Relaxed structures from a DFT study of Se on Si's site at the 90° Shockley partial in Si (Fd-3m)

They can include metastable forms and reference structures, such as a clean host or a free molecule. Learned potentials proposed many of the starting structures, and made any amorphous part.

The defect in the dipole's cell (SeSi575, charge -1, net moment 1 μB), relaxed in r2SCAN:
576
Lattice="18.8433 -18.9121 -0.0004 21.0148 18.9121 -0.0003 0 0 15.3992" pbc="T T T"
Si 16.462 -12.988 0.042
Si 23.086 -12.989 0.045
Si 18.675 -12.2 0.037
Si 25.257 -12.152 0.04
Si 11.932 -9.849 0.03
Si 18.64 -9.841 -0.001
Si 14.169 -9.048 -0.001
Si 9.705 -5.787 0.047
Si 30.728 5.797 0.039
Si 32.955 6.666 0.044
Si 26.26 9.054 0.007
Si 21.787 9.851 0
Si 28.497 9.858 0.033
Si 15.167 12.172 0.026
Si 21.753 12.211 0.035
Si 17.343 13.001 0.031
Si 23.969 12.999 0.046
Si 21.009 -16.151 0.096
Si 16.563 -15.347 0.078
Si 7.475 -6.655 0.051
Si 9.695 -3.37 0.068
Si 31.839 -2.929 0.063
Si 5.067 -2.748 0.105
Si 35.371 2.759 0.084
Si 8.648 2.9 0.13
Si 30.741 3.384 0.053
Si 4.342 3.57 0.1
Si 17.247 15.352 0.078
Si 23.871 15.359 0.085
Si 19.424 16.161 0.083
Si 37.98 -0.389 0.151
Si 2.485 0.404 0.181
Si 35.74 0.407 0.19
Si 4.74 -0.391 0.255
Si 31.492 -0.643 0.36
Si 9.089 0.621 0.532
Si 11.358 0.631 1.428
Si 29.404 -0.543 1.538
Si 15.741 -0.396 1.698
Si 24.664 0.392 1.744
Si 13.147 -3.473 1.827
Si 19.891 -3.548 1.838
Si 26.48 -3.538 1.823
Si 28.697 -2.796 1.794
Si 15.446 -2.741 1.825
Si 22.124 -2.743 1.834
Si 22.404 -0.393 1.79
Si 18.002 0.394 1.765
Si 18.288 2.743 1.824
Si 11.776 2.913 1.787
Si 20.525 3.548 1.841
Si 27.288 3.475 1.842
Si 13.991 3.599 1.807
Si 14.053 5.939 1.845
Si 15.293 -9.841 1.928
Si 21.95 -9.84 1.921
Si 28.52 -9.79 1.87
Si 17.523 -9.058 1.918
Si 24.147 -9.025 1.912
Si 30.733 -6.772 1.862
Si 17.554 -6.695 1.879
Si 24.174 -6.678 1.878
Si 13.084 -5.854 1.881
Si 19.784 -5.906 1.874
Si 26.381 -5.887 1.859
Si 24.986 2.736 1.861
Si 20.634 5.908 1.874
Si 27.349 5.856 1.9
Si 16.26 6.705 1.869
Si 22.867 6.699 1.887
Si 9.687 6.805 1.864
Si 16.281 9.049 1.904
Si 22.9 9.062 1.92
Si 11.902 9.823 1.867
Si 25.132 9.848 1.932
Si 18.478 9.854 1.916
Si 17.698 -16.142 2.013
Si 19.894 -15.349 2.013
Si 13.096 -13.022 1.973
Si 19.789 -12.992 1.969
Si 15.32 -12.212 1.961
Si 21.986 -12.195 1.964
Si 10.817 -9.024 1.957
Si 10.827 -6.62 1.96
Si 32.916 -5.973 1.958
Si 6.319 -5.886 1.981
Si 32.86 -3.644 2.018
Si 6.245 -3.513 2.018
Si 34.995 -2.755 2.008
Si 8.466 -2.648 2.029
Si 31.968 2.639 1.988
Si 5.44 2.77 2.035
Si 34.182 3.516 1.996
Si 7.568 3.664 2.042
Si 7.509 5.996 1.97
Si 29.605 6.629 1.955
Si 29.614 9.032 1.957
Si 18.44 12.209 1.953
Si 25.107 12.219 1.966
Si 20.639 13.003 1.964
Si 20.536 15.36 2.005
Si 22.733 16.152 2.017
Si 1.415 -0.399 2.1
Si 34.696 -0.398 2.135
Si 39.024 0.41 2.087
Si 5.807 0.422 2.206
Si 32.435 0.308 2.252
Si 8.087 -0.31 2.392
Si 12.374 -0.303 3.423
Se 27.678 0.337 3.601
Si 14.667 0.407 3.598
Si 29.631 -3.736 3.729
Si 12.025 -2.645 3.743
Si 19.07 -0.403 3.699
Si 21.318 0.409 3.712
Si 14.999 2.751 3.724
Si 10.775 3.762 3.738
Si 18.629 -9.853 3.849
Si 25.223 -9.822 3.842
Si 20.841 -9.064 3.841
Si 14.172 -9.043 3.848
Si 27.418 -9.043 3.796
Si 14.198 -6.665 3.81
Si 20.862 -6.712 3.804
Si 27.418 -6.723 3.782
Si 29.633 -6.04 3.778
Si 16.449 -5.902 3.8
Si 23.069 -5.919 3.798
Si 23.151 -3.576 3.765
Si 16.548 -3.541 3.757
Si 18.806 -2.754 3.759
Si 25.368 -2.822 3.75
Si 25.443 -0.496 3.754
Si 21.608 2.758 3.765
Si 28.434 2.811 3.804
Si 17.222 3.539 3.752
Si 23.867 3.549 3.773
Si 17.326 5.896 3.789
Si 23.974 5.911 3.808
Si 10.78 6.067 3.776
Si 12.999 6.746 3.775
Si 19.541 6.699 3.803
Si 26.226 6.679 3.819
Si 13 9.067 3.792
Si 19.572 9.058 3.837
Si 15.199 9.838 3.834
Si 21.788 9.851 3.849
Si 21.008 -16.152 3.947
Si 16.552 -15.353 3.93
Si 16.453 -12.995 3.892
Si 23.083 -12.991 3.895
Si 18.667 -12.21 3.888
Si 25.255 -12.156 3.889
Si 11.937 -9.841 3.879
Si 7.477 -6.656 3.9
Si 9.706 -5.787 3.896
Si 9.697 -3.371 3.918
Si 31.74 -2.835 3.921
Si 35.358 2.752 3.936
Si 30.772 3.396 3.898
Si 4.341 3.568 3.95
Si 30.735 5.808 3.886
Si 32.96 6.676 3.892
Si 26.258 9.059 3.853
Si 28.498 9.857 3.881
Si 15.166 12.172 3.875
Si 21.754 12.211 3.884
Si 17.34 13.004 3.882
Si 23.969 12.999 3.896
Si 17.242 15.356 3.926
Si 23.871 15.359 3.936
Si 19.42 16.162 3.937
Si 5.068 -2.748 3.955
Si 37.957 -0.392 4.021
Si 2.483 0.402 4.034
Si 8.649 2.9 3.979
Si 31.179 -0.541 4.114
Si 4.74 -0.392 4.106
Si 35.705 0.4 4.067
Si 9.093 0.621 4.382
Si 11.361 0.63 5.278
Si 28.984 -0.555 5.353
Si 15.739 -0.397 5.549
Si 28.6 -2.873 5.616
Si 17.998 0.393 5.619
Si 11.778 2.913 5.637
Si 28.519 -9.791 5.718
Si 30.732 -6.778 5.706
Si 17.549 -6.699 5.731
Si 24.149 -6.702 5.728
Si 13.083 -5.854 5.73
Si 19.778 -5.911 5.726
Si 26.355 -5.936 5.708
Si 19.881 -3.553 5.692
Si 26.402 -3.601 5.689
Si 13.147 -3.474 5.677
Si 15.445 -2.742 5.675
Si 22.11 -2.748 5.69
Si 22.321 -0.394 5.664
Si 24.536 0.424 5.674
Si 18.286 2.741 5.674
Si 24.96 2.756 5.697
Si 20.522 3.548 5.692
Si 27.258 3.518 5.723
Si 13.993 3.598 5.657
Si 14.054 5.938 5.695
Si 20.633 5.907 5.725
Si 27.333 5.885 5.748
Si 16.261 6.704 5.718
Si 22.866 6.7 5.737
Si 9.687 6.804 5.713
Si 11.902 9.817 5.715
Si 13.087 -13.023 5.822
Si 19.784 -12.998 5.819
Si 15.313 -12.216 5.811
Si 21.981 -12.202 5.814
Si 15.289 -9.844 5.778
Si 21.941 -9.85 5.772
Si 17.519 -9.062 5.769
Si 10.816 -9.024 5.805
Si 24.136 -9.043 5.764
Si 10.827 -6.621 5.809
Si 32.903 -5.952 5.79
Si 6.32 -5.886 5.83
Si 32.833 -3.611 5.836
Si 34.173 3.515 5.849
Si 7.509 5.996 5.82
Si 29.6 6.628 5.803
Si 16.281 9.048 5.753
Si 29.613 9.032 5.806
Si 22.9 9.063 5.77
Si 25.132 9.848 5.783
Si 18.478 9.854 5.765
Si 18.439 12.209 5.802
Si 25.108 12.219 5.815
Si 20.638 13.003 5.814
Si 17.693 -16.145 5.862
Si 19.891 -15.353 5.863
Si 6.248 -3.514 5.867
Si 34.977 -2.754 5.852
Si 8.468 -2.648 5.879
Si 39.02 0.407 5.942
Si 31.952 2.645 5.857
Si 5.441 2.77 5.885
Si 7.569 3.664 5.891
Si 20.534 15.359 5.855
Si 22.732 16.151 5.868
Si 1.414 -0.4 5.954
Si 34.565 -0.413 5.973
Si 32.238 0.276 6.054
Si 5.81 0.423 6.054
Si 8.089 -0.31 6.24
Si 12.375 -0.303 7.274
Si 27.949 0.342 7.317
Si 25.684 -0.396 7.516
Si 14.668 0.406 7.451
Si 27.42 -9.048 7.648
Si 27.418 -6.729 7.634
Si 29.632 -6.033 7.613
Si 23.085 -5.893 7.649
Si 29.627 -3.722 7.566
Si 16.542 -3.544 7.609
Si 23.179 -3.539 7.617
Si 18.8 -2.757 7.615
Si 25.394 -2.744 7.6
Si 12.025 -2.645 7.594
Si 19.047 -0.404 7.567
Si 21.284 0.41 7.592
Si 28.382 2.668 7.62
Si 14.999 2.75 7.575
Si 21.602 2.758 7.619
Si 17.222 3.536 7.602
Si 23.864 3.552 7.628
Si 10.775 3.762 7.587
Si 17.327 5.893 7.638
Si 10.78 6.067 7.626
Si 12.999 6.745 7.624
Si 13 9.067 7.641
Si 16.452 -12.994 7.741
Si 23.084 -12.992 7.745
Si 18.667 -12.207 7.737
Si 25.256 -12.157 7.739
Si 11.927 -9.852 7.729
Si 18.633 -9.847 7.699
Si 25.223 -9.824 7.693
Si 14.165 -9.052 7.699
Si 20.847 -9.054 7.692
Si 7.477 -6.655 7.75
Si 14.193 -6.671 7.661
Si 20.873 -6.697 7.655
Si 16.445 -5.907 7.651
Si 9.707 -5.787 7.746
Si 30.723 3.374 7.749
Si 30.716 5.791 7.74
Si 23.97 5.914 7.661
Si 19.541 6.698 7.653
Si 26.222 6.69 7.677
Si 32.946 6.66 7.742
Si 19.573 9.056 7.685
Si 26.256 9.067 7.709
Si 15.195 9.847 7.676
Si 21.788 9.849 7.699
Si 28.498 9.858 7.731
Si 15.158 12.185 7.71
Si 21.755 12.21 7.733
Si 17.336 13.006 7.728
Si 23.971 12.998 7.745
Si 21.01 -16.153 7.795
Si 16.55 -15.354 7.778
Si 9.697 -3.371 7.768
Si 31.762 -2.874 7.789
Si 5.07 -2.748 7.803
Si 35.352 2.753 7.784
Si 8.65 2.9 7.829
Si 4.342 3.568 7.799
Si 17.233 15.359 7.771
Si 23.874 15.358 7.784
Si 19.413 16.162 7.782
Si 37.918 -0.395 7.854
Si 2.491 0.403 7.88
Si 35.643 0.392 7.889
Si 4.746 -0.392 7.954
Si 31.288 -0.593 8.125
Si 9.093 0.622 8.232
Si 29.043 -0.604 9.127
Si 11.36 0.631 9.128
Si 15.734 -0.396 9.408
Si 26.424 -3.581 9.523
Si 13.146 -3.474 9.528
Si 19.891 -3.545 9.543
Si 28.638 -2.888 9.482
Si 15.444 -2.742 9.529
Si 22.124 -2.737 9.541
Si 22.39 -0.387 9.495
Si 17.991 0.395 9.486
Si 24.645 0.409 9.466
Si 18.284 2.743 9.529
Si 24.967 2.752 9.547
Si 11.778 2.913 9.487
Si 20.521 3.549 9.547
Si 13.992 3.599 9.508
Si 14.054 5.938 9.545
Si 15.291 -9.841 9.628
Si 21.945 -9.845 9.621
Si 28.52 -9.793 9.57
Si 17.522 -9.058 9.619
Si 24.14 -9.036 9.613
Si 30.728 -6.77 9.552
Si 17.554 -6.695 9.581
Si 24.159 -6.692 9.577
Si 32.912 -5.974 9.646
Si 13.082 -5.855 9.581
Si 19.785 -5.904 9.577
Si 26.364 -5.92 9.554
Si 27.267 3.491 9.553
Si 20.631 5.909 9.577
Si 27.336 5.87 9.594
Si 16.261 6.704 9.563
Si 22.865 6.7 9.591
Si 9.687 6.802 9.564
Si 16.282 9.048 9.593
Si 22.899 9.063 9.622
Si 11.9 9.822 9.562
Si 18.478 9.854 9.612
Si 25.13 9.852 9.637
Si 18.44 12.208 9.646
Si 17.695 -16.144 9.708
Si 19.892 -15.351 9.711
Si 13.089 -13.02 9.672
Si 19.787 -12.995 9.668
Si 15.316 -12.212 9.661
Si 21.984 -12.199 9.663
Si 10.814 -9.026 9.656
Si 10.826 -6.621 9.66
Si 6.319 -5.886 9.68
Si 32.848 -3.642 9.702
Si 6.247 -3.514 9.716
Si 34.982 -2.758 9.707
Si 8.467 -2.648 9.728
Si 31.953 2.657 9.706
Si 5.442 2.769 9.734
Si 34.177 3.52 9.699
Si 7.569 3.663 9.741
Si 7.509 5.995 9.67
Si 29.597 6.628 9.657
Si 29.61 9.032 9.657
Si 25.106 12.221 9.667
Si 20.639 13.002 9.66
Si 20.537 15.358 9.698
Si 22.734 16.151 9.712
Si 1.411 -0.401 9.788
Si 39.015 0.408 9.766
Si 34.605 -0.411 9.856
Si 5.813 0.423 9.903
Si 32.312 0.309 10.006
Si 8.091 -0.31 10.09
Si 12.369 -0.303 11.126
Si 28.059 0.315 11.162
Si 25.761 -0.391 11.346
Si 14.659 0.408 11.304
Si 29.645 -3.732 11.435
Si 25.427 -2.735 11.447
Si 12.022 -2.646 11.444
Si 19.084 -0.401 11.413
Si 21.342 0.406 11.433
Si 14.997 2.751 11.426
Si 10.775 3.762 11.438
Si 18.639 -9.842 11.549
Si 25.226 -9.82 11.542
Si 14.168 -9.048 11.549
Si 20.853 -9.048 11.542
Si 27.421 -9.042 11.497
Si 14.196 -6.668 11.511
Si 20.883 -6.69 11.505
Si 27.423 -6.721 11.483
Si 29.641 -6.038 11.472
Si 16.45 -5.903 11.501
Si 23.097 -5.884 11.499
Si 16.549 -3.54 11.46
Si 23.203 -3.527 11.465
Si 18.81 -2.752 11.465
Si 28.401 2.659 11.461
Si 21.612 2.758 11.469
Si 17.221 3.541 11.455
Si 23.873 3.546 11.481
Si 17.324 5.899 11.489
Si 23.973 5.909 11.512
Si 10.78 6.067 11.477
Si 12.998 6.748 11.473
Si 19.54 6.699 11.505
Si 26.228 6.677 11.525
Si 12.999 9.07 11.489
Si 19.571 9.058 11.536
Si 15.202 9.828 11.523
Si 21.01 -16.152 11.643
Si 16.559 -15.348 11.627
Si 16.459 -12.988 11.591
Si 23.085 -12.99 11.594
Si 18.673 -12.201 11.587
Si 25.256 -12.154 11.589
Si 11.93 -9.849 11.58
Si 7.475 -6.656 11.6
Si 9.704 -5.788 11.597
Si 9.694 -3.372 11.618
Si 31.783 -2.888 11.648
Si 35.363 2.759 11.633
Si 30.734 3.382 11.604
Si 4.342 3.569 11.648
Si 30.721 5.797 11.591
Si 32.951 6.665 11.594
Si 26.256 9.058 11.556
Si 21.787 9.849 11.551
Si 28.495 9.857 11.582
Si 15.173 12.158 11.557
Si 21.754 12.21 11.583
Si 17.344 13 11.576
Si 23.969 12.999 11.596
Si 17.251 15.352 11.618
Si 23.871 15.359 11.634
Si 19.426 16.16 11.628
Si 5.068 -2.748 11.653
Si 37.965 -0.392 11.699
Si 2.486 0.403 11.721
Si 35.716 0.405 11.739
Si 8.648 2.9 11.679
Si 4.742 -0.392 11.799
Si 31.336 -0.608 12.023
Si 9.09 0.622 12.083
Si 29.086 -0.593 13.036
Si 11.356 0.631 12.98
Si 28.663 -2.88 13.348
Si 15.74 -0.395 13.251
Si 22.446 -0.387 13.347
Si 18.001 0.395 13.323
Si 24.727 0.399 13.324
Si 11.776 2.913 13.337
Si 28.52 -9.789 13.421
Si 30.734 -6.773 13.41
Si 17.56 -6.691 13.431
Si 24.168 -6.685 13.428
Si 13.083 -5.854 13.431
Si 19.793 -5.899 13.426
Si 26.373 -5.911 13.407
Si 26.445 -3.571 13.378
Si 13.146 -3.473 13.377
Si 19.904 -3.54 13.392
Si 15.445 -2.741 13.376
Si 22.142 -2.733 13.39
Si 18.288 2.744 13.377
Si 24.989 2.748 13.397
Si 20.527 3.548 13.397
Si 27.287 3.479 13.402
Si 13.99 3.602 13.357
Si 14.052 5.941 13.395
Si 20.633 5.907 13.427
Si 27.345 5.859 13.443
Si 16.259 6.706 13.418
Si 22.869 6.695 13.442
Si 9.686 6.806 13.414
Si 11.902 9.822 13.415
Si 13.098 -13.013 13.522
Si 19.79 -12.992 13.517
Si 15.323 -12.207 13.511
Si 21.987 -12.195 13.513
Si 15.296 -9.837 13.478
Si 21.949 -9.841 13.471
Si 17.527 -9.053 13.469
Si 10.815 -9.025 13.507
Si 24.144 -9.03 13.463
Si 10.826 -6.621 13.51
Si 32.929 -6.004 13.486
Si 6.318 -5.887 13.53
Si 32.89 -3.684 13.534
Si 34.191 3.528 13.55
Si 7.509 5.996 13.52
Si 29.601 6.631 13.507
Si 29.611 9.034 13.507
Si 16.28 9.05 13.452
Si 22.9 9.06 13.473
Si 25.132 9.846 13.486
Si 18.478 9.854 13.464
Si 18.441 12.208 13.5
Si 25.106 12.217 13.517
Si 20.639 13.002 13.512
Si 17.701 -16.141 13.558
Si 19.897 -15.348 13.56
Si 6.245 -3.514 13.567
Si 35.006 -2.763 13.55
Si 8.465 -2.648 13.579
Si 1.424 -0.398 13.64
Si 39.038 0.412 13.621
Si 31.974 2.663 13.556
Si 5.44 2.77 13.584
Si 7.568 3.664 13.591
Si 20.537 15.358 13.551
Si 22.734 16.152 13.564
Si 34.68 -0.408 13.682
Si 32.426 0.329 13.825
Si 5.805 0.422 13.753
Si 8.084 -0.31 13.94
Si 12.372 -0.303 14.973
Si 28.167 0.292 15.12
Si 14.664 0.408 15.149
Si 25.834 -0.398 15.232
Si 27.423 -9.034 15.349
Si 27.43 -6.712 15.337
Si 29.646 -6.021 15.327
Si 16.449 -5.903 15.349
Si 23.101 -5.881 15.349
Si 29.672 -3.71 15.3
Si 16.548 -3.541 15.306
Si 23.211 -3.526 15.317
Si 18.808 -2.754 15.309
Si 25.435 -2.73 15.3
Si 12.023 -2.645 15.293
Si 19.082 -0.403 15.25
Si 21.34 0.403 15.262
Si 28.422 2.65 15.314
Si 14.998 2.752 15.274
Si 21.62 2.754 15.319
Si 17.221 3.54 15.303
Si 23.887 3.536 15.33
Si 10.774 3.762 15.287
Si 17.325 5.897 15.339
Si 10.78 6.068 15.326
Si 12.998 6.748 15.325
Si 12.999 9.07 15.342
Si 25.228 -9.818 15.392
Si 20.854 -9.046 15.391
Si 14.196 -6.668 15.359
Si 20.886 -6.689 15.355
Si 23.98 5.902 15.363
Si 19.54 6.699 15.353
Si 26.234 6.67 15.374
Si 19.571 9.058 15.386
Si 15.199 9.839 15.383
